compound	symmetry	case	theory	remark	result
Mo₅Ti	P4/mmm	-	PBEsol	-	calculated bandgap energy 0.00 eV
Al₃CoRu₂	Pmmm	-	PBE	-	unit-cell edge length a 2.982 Å; unit-cell parameter b 4.176 Å; unit cell dimension c 12.52 Å; density 7.288 g/cm3; mean nearest-neighbour (NN) spacing 2.543 Å
F₁₄GeSiTl₆	Cmmm	+1.2% isotropic strain within the (100) plane	PBEsol	-	calculated bandgap energy 3.37 eV
CuMg₃S₄	P-6m2	-	SevenNet-l3i5 (machine-learned potential)	-	bulk elastic modulus 61 GPa
CdMg₃O₆Zn₂	Cm	uniaxial [010] strain of -1.5%	PBEsol	-	longest Zn–neighbour distance in the first coordination sphere 1.999 Å; mean lateral strain ε_lat 0.536 %
molybdenum iron boride	P4/mbm	-	PBEsol+SOC	-	electronic DOS in a window of about ±0.2 eV centered on the Fermi energy 0.541 states/eV per atom; largest on-site spin moment 1.602 μ_B
Cd₂MgSeTe₂	P3m1	-	r²SCAN	-	bulk elastic modulus 43 GPa
TaOS	Pmn21	at 3 GPa	PBE	-	electronic DOS in a window of about ±0.2 eV centered on the Fermi energy 0.461 states/eV per atom
MgCdZnSe3	P3m1	-	r²SCAN	-	calculated bandgap energy 1.64 eV
CoTaW₂	F-43m	+3% isotropic strain within the (001) plane	EAM (force field)	not the ground state	volume 15.9 A^3/atom
C₃Tl₄	R-3m	-	PET-OMat-S (machine-learned potential)	-	lowest optical-branch frequency at the BZ center (negative for an imaginary mode) -49.81 1/cm
B₇N₈Sc	Amm2	-	rev-vdW-DF2	-	volume 9.1 A^3/atom